DFT results

We ran RPBE//rev-vdW-DF2 on BBB(a) → B2(a) + B(a) on the Si-terminated (112) face of the tetragonal polymorph of MoSi2 (remark: not checked against measurements; the surface itself rearranges; an adsorbed atom has sunk below the surface) and found that its ΔE_rxn (species adsorbed separately) is 0.35 eV. We ran ωB97M-V//ωB97X-D3(BJ) on gaseous BrNO (name: nitrosyl bromide) and found that its E(cation, optimized) − E(cation, neutral geometry) is -0.62 eV and its E_anion(relaxed, weakly bound fragments) − E_anion(neutral geometry) is -0.92 eV. When one HCl molecule in OSG network (SiCOH) of composition Si30C10O55H30 with a third as many CH3 groups as silicon atoms (closest guest–host pair H···H at 2.37 Å, in one cell's bottleneck centred 1.31 Å from the nearest atom of the glass without the guest) is calculated with r²SCAN+rVV10 (remark: not checked against measurements; the glass is a bond-switching model; what the saddle joins is unconfirmed; a lower path may be missing; the top is approximate, as no saddle converged), the activation energy for permeation, from the gas phase to the top of the easiest path through the glass is 0.51 eV, the activation energy for diffusion, from the most stable site to the top of the easiest path through the glass is 0.97 eV and the permeation-barrier zero-point correction ΔE_ZPE is 0.04 eV. We ran LAK on tetragonal dimolybdenum nitride (after r2SCAN structural relaxation) (remark: the lattice has imaginary phonons at 295 K in one or more functionals) and found that its Sharvin conductance per unit area through the (001) plane is 0.839 ×10¹⁵ S/m², its Sharvin conductance per unit area through the (100) plane is 0.909 ×10¹⁵ S/m², its Sharvin conductance per unit area through the (110) plane is 0.906 ×10¹⁵ S/m², its Sharvin conductance per unit area through the (101) plane is 0.908 ×10¹⁵ S/m² and its Sharvin conductance per unit area through the (111) plane is 0.911 ×10¹⁵ S/m². We ran r²SCAN-D4/SMD//B3LYP-D4 on SiO2 etching by aqueous HF2⁻ plus NH4⁺ (cluster Si(OH)3-OSi(OH)3, Si-O bond broken) (associative route in 1 M pre-associated etchant with 3 extra explicit solvent waters, an alternative to the lowest-lying route located) (remark: this method missed its lab check) and found that its overall free-energy barrier ΔG‡ (25 °C, largest climb from the reactants or any earlier minimum) is 45.0 kJ/mol. We ran r²SCAN on wurtzite AlN with Sr on 12.5% of the cation sites and Zr on 12.5% of the cation sites (stress-free, one quasi-random Al36Sr6Zr6N48 cell) (remark: not checked against measurements) and found that its unit-cell edge length a is 3.282 Å and its lattice constant c is 5.177 Å. When the gas-phase DEA channel SiCl3(OH) + e⁻ → SiCl3 + OH⁻ is calculated with PBE0-D3(BJ)//ωB97X-D3(BJ) (remark: not checked against measurements), the thermodynamic threshold (T = 0 K) is 3.70 eV. We ran rev-vdW-DF2 on the band of the antisymmetric Hf-O stretch of OH bonded to two Hf (one mode per cell) on a-HfO2 terminated by OH at an areal density of 6.7 nm⁻² (lateral cell size 1.2 nm²) (remark: one small patch, and a learned potential made the glass) and found that its d_avg of the bonds involved in the stretching mode is 2.078 Å. When WC-type molybdenum monophosphide is calculated with r²SCAN + Boltzmann transport (remark: this method missed its lab check), the phonon-limited electron mean free path at 295 K along the a axis, calculated as ρλ divided by the phonon-limited resistivity is 10.6 nm, the c-axis electron mean free path at 295 K, ρλ/ρ_ph is 10.2 nm, the electron mean free path along [100], weighted by contribution to the current, at 295 K is 10.9 nm and the c-axis electron mean free path at 295 K (current-weighted average) is 10.9 nm. When the reaction ScOBr(g) → ScBr(g) + O(g) is calculated with r²SCAN-D4//ωB97X-D3(BJ) (remark: not checked against measurements; a ground state's spin is unsure), the dissociation energy at 0 K is 7.24 eV. When the vacancy-hydrogen pair (v_{Si}–H_{i}) in 3C-carborundum in F-43m (3C phase, net charge 0, total spin 3/2, approximate point group C3v) is calculated with HSE (remark: a state with opposed spins is lower; not HSE06's ground state), the combined contribution of all carbon atoms to the net spin magnetisation is 2.76 electrons, the combined contribution of all hydrogen atoms to the net spin magnetisation is 0.10 electrons and the combined contribution of all silicon atoms to the net spin magnetisation is 0.15 electrons. When the reaction Mo(MeCp)(CO)2(NO) → Mo(MeCp)(CO)(NO)* + CO (Mo(MeCp)(CO)2(NO) = dicarbonyl(methylcyclopentadienyl)(nitrosyl)molybdenum) on amorphous Si3N4 with 4.3 NH2 and 4.3 NH per nm² (1.16 nm² cell, gas at 10 Pa) is calculated with transition-state theory on optB88-vdW//r²SCAN+rVV10 (remark: r2SCAN+rVV10 missed its lab check on sticking probabilities; its edge-sharing tetrahedra may be unusually reactive; one patch of a glass that a learned potential made; the slab has a lower form), the common logarithm of the net per-site reaction rate in s⁻¹ at 150 °C, competition from other reactions ignored is -5.6, the common logarithm of the net per-site reaction rate in s⁻¹ at 250 °C, competition from other reactions ignored is -4.8, the common logarithm of the net per-site reaction rate in s⁻¹ at 350 °C, competition from other reactions ignored is -4.3 and the common logarithm of the net per-site reaction rate in s⁻¹ at 450 °C, competition from other reactions ignored is -3.9. We ran PBEsol ΔSCF on r²SCAN geometries on the nitrogen-hydrogen pair (N_{As}–H_{i}) in zinc-blende gallium(III) arsenide (charge +1, atom: As with 4 Ga at 2.38 to 2.49 Å, 3.6 Å from the defect) (remark: such values missed their lab check; one k-point can split like atoms by about 0.3 eV) and found that its binding-energy shift of the As 3d photoemission peak from its position in the defect-free material is 0.36 eV. When one Y atom on defect-free freestanding single-layer 1H-MoTe2 is calculated with RPBE on r²SCAN+rVV10 geometries (remark: not checked against measurements; assumes that the spin changes freely), the through-plane migration barrier across the sheet from the deepest site is 2.08 eV. We ran PBE0-D3(BJ)/SMD//B3LYP-D4 on the aqueous oxidation of the Si-Si bond of SiH2-SiH2 in the ring SiH2(SiH2)4 (a cluster model of amorphous silicon) by HO2⁻ (stepwise oxidation mechanism, 3 additional explicit waters, etchant concentration 1 mol/L) (remark: this method missed its lab check) and found that its ΔG_RC relative to isolated reactants (T = 25 °C) is 22.9 kJ/mol, its Gibbs free energy of the first transition state (Si-O bond formation) relative to the separated reactants at 25 °C is 31.1 kJ/mol, its Gibbs free energy change for forming the intermediate adduct from the separated reactants at 25 °C is 17.8 kJ/mol, its ΔG‡ of TS2 for Si–O formation with Si–Si cleavage, O–O cleavage and H transfer at 25 °C, measured from the separated reactants is 45.0 kJ/mol and its ΔG of the product complex vs. separated reactants (25 °C) is -473.6 kJ/mol. We ran transition-state theory on HSE06-D3(BJ)//r²SCAN+rVV10 on the reaction HfCp2Cl2 → Hf(C5H5)2Cl* + Cl* (HfCp2Cl2 = dichlorobis(cyclopentadienyl)hafnium) on a-Al2O3 with an OH site density of 7.2 sites/nm² (at a gas pressure of 10 Pa, in a 1.11 nm² simulation cell) (remark: r2SCAN+rVV10 missed its lab check on sticking probabilities; one patch of a glass that a learned potential made; the product can fall back, so it assumes a further step that takes 1 s; the product isn't quite the equation's; the slab has a lower form) and found that its common logarithm of the net per-site reaction rate in s⁻¹ at 150 °C, competition from other reactions ignored is 1.5, its common logarithm of the net per-site reaction rate in s⁻¹ at 250 °C, competition from other reactions ignored is 0.4, its common logarithm of the net per-site reaction rate in s⁻¹ at 350 °C, competition from other reactions ignored is -2.0 and its common logarithm of the net per-site reaction rate in s⁻¹ at 450 °C, competition from other reactions ignored is -3.7. We ran r²SCAN on an O atom (bonded to 4 In; 3.18 Å from the defect) at an O vacancy (charge 0; the missing O was bonded to 3 In; nearest metals In at 1.4 Å, In at 2.1 Å, In at 2.4 Å, In at 3.3 Å and In at 3.3 Å) in amorphous indium-zinc oxide (2:1 In:Zn) (remark: such values missed their lab check; a learned potential made the glass) and found that its NQCC C_Q for ¹⁷O is -1.98 MHz and its electric field gradient asymmetry parameter is 0.36. We ran transition-state theory on r²SCAN+rVV10 on the reaction Ru(EtCp)(dmpd) → C14H19Ru* + H* (by C-H scission; Ru(EtCp)(dmpd) = (2,4-dimethylpentadienyl)(ethylcyclopentadienyl)ruthenium) at a full inhibitor layer of 3-hexyne (bound by hexyne → C6H9* + ½ H2; 3.2 per nm²) on clean Ru(0001) surface (at a gas pressure of 10 Pa, in a 1.57 nm² simulation cell) (remark: not checked against measurements; a product has no bond to the surface, and might desorb; assumes that the H is carried off; with estimated vibrations) and found that its common logarithm of the net per-site reaction rate in s⁻¹ at 150 °C, competition from other reactions ignored is -17.2, its common logarithm of the net per-site reaction rate in s⁻¹ at 250 °C, competition from other reactions ignored is -14.1 and its common logarithm of the net per-site reaction rate in s⁻¹ at 350 °C, competition from other reactions ignored is -12.0. When B on O's site in Cu2O in Pn-3m is calculated with r²SCAN with HSE06 band edges (remark: spin-orbit coupling matters here, and is left out; the carriers probably lie mostly on the host's atoms), the (0/+1) donor level above the valence band is 1.00 eV, the donor ionization energy (0/+1) is 1.03 eV, the acceptor ionization energy (-1/0) is 1.39 eV and the (-1/0) acceptor level below the conduction band is 0.65 eV. We ran harmonic transition-state theory on optB88-vdW//rev-vdW-DF2 on SiICH3(ads) → CH3(ads) + SiI(ads) on NbSi2(10-12) with Si termination (remark: the same calculation in rev-vdW-DF2 missed its lab check on barriers; the surface itself rearranges) and found that its log10(k_1/s⁻¹), forward step, T = 200 °C is 0.3, its log10(k_1/s⁻¹), forward step, T = 300 °C is 2.4 and its log10(k_1/s⁻¹), forward step, T = 400 °C is 3.8. We ran PBE0-D3(BJ) on r²SCAN+rVV10 geometries on the reaction Si-O + HF → Si-F + H-O of one molecule with one Si-O bond in non-crystalline Zn2SiO4 (at one 1.64 Å bond chosen for a low-energy saddle point, where the Si under attack has 4 O neighbours and the leaving O has 1 Si and 2 Zn, its other bonds lying at 108° and 125° to this one) (remark: a learned potential made the glass) and found that its calculated E_LUMO − E_HOMO at Γ for the starting cell without the molecule is 4.84 eV and its calculated HOMO–LUMO gap of the product cell at Γ is 4.87 eV. We ran DD-r²SCAN on the lithium-vacancy pair (Li_{Zn}–v_{In}) in monoclinic indium gallium zinc oxide (InGaZnO4) in P2/m (ordered cation distribution, stable (not metastable) configuration for each charge state) (remark: the pair may not be bound; the supercell may bias an open shell's anisotropy; not checked against measurements) and found that its change in formation energy per unit tensile biaxial strain in the (001) plane for charge state -3 with the Fermi level at the valence band maximum is -77 meV/% and its dE_f/dε (uniaxial stress ∥ [100], tensile ε > 0, q = -3, E_F = E_VBM) is -2 meV/%. When gaseous Cu(vtms) (name: (vinyltrimethylsilane)copper) is calculated with ωB97M-V//ωB97X-D3(BJ), the Cu(4s) character of the attached electron's orbital after anion fragmentation is 98 % and the RMS radius of the excess-electron orbital in the fragmented anion is 2.2 Å. We ran rev-vdW-DF2 on CH2CO/RhSi(011) (MnP-type, Si-terminated, axes b < a < c) (remark: this method missed its lab check on binding energies) and found that its harmonic ΔG_ads at 200 °C, 10 Pa is -0.29 eV, its harmonic ΔG_ads at 300 °C, 10 Pa is -0.01 eV and its harmonic ΔG_ads at 400 °C, 10 Pa is 0.28 eV.